{"formula": "La3P2S", "sg": "#164", "case": "neutral La monovacancy (VLa) (next to 3 P and 3 S), supercell of 54 atoms", "xc": "DFT (r2SCAN)", "mean outward shift of the defect site's first shell of neighbours [Å]": 0.122, "largest shift of a host atom [Å]": 0.133}
{"formula": "Y2PtSi3", "sg": "#69", "case": "neutral Pt monovacancy (VPt), supercell of 24 atoms", "xc": "DFT (r2SCAN)", "mean outward shift of the defect site's first shell of neighbours [Å]": -0.118, "largest shift of a host atom [Å]": 0.127}
{"formula": "ordered In0.5Ga0.5As0.5Sb0.5", "sg": "#1", "case": "neutral As monovacancy (VAs) (next to 3 Ga and 1 In), supercell of 32 atoms", "xc": "DFT (r2SCAN)", "remark": "doubtful: a label or description may not fit the structure that was computed", "mean outward shift of the defect site's first shell of neighbours [Å]": -0.575}
{"formula": "ordered Sr0.25Ca0.75Au", "sg": "#123", "case": "neutral antisite Ca on the Au sublattice (CaAu), supercell of 32 atoms", "xc": "DFT (r2SCAN)", "mean outward shift of the defect site's first shell of neighbours [Å]": -0.013, "largest shift of a host atom [Å]": 0.321}
{"formula": "MgLa9Sn2", "sg": "#123", "case": "neutral La monovacancy (VLa) (site 4 of 4), supercell of 24 atoms", "xc": "DFT (r2SCAN)", "mean outward shift of the defect site's first shell of neighbours [Å]": -0.050, "largest shift of a host atom [Å]": 0.268}
{"formula": "ordered GaTe0.375Se0.125S0.5", "sg": "#1", "case": "neutral antisite Se on the Te sublattice (SeTe) (site 1 of 3), supercell of 32 atoms", "xc": "r2SCAN+D3(BJ)", "mean outward shift of the defect site's first shell of neighbours [Å]": -0.045, "largest shift of a host atom [Å]": 0.071}
{"formula": "Sc2ZnO4", "sg": "#160", "case": "neutral antisite Zn on the Sc sublattice (ZnSc) (4-fold site), supercell of 28 atoms", "xc": "DFT (r2SCAN)", "mean outward shift of the defect site's first shell of neighbours [Å]": 0.006, "largest shift of a host atom [Å]": 0.041}
{"formula": "WNi2", "sg": "Immm", "case": "neutral W vacancy, 27-atom cell", "xc": "DFT (r2SCAN)", "mean outward shift of the defect site's first shell of neighbours [Å]": -0.037, "largest shift of a host atom [Å]": 0.194}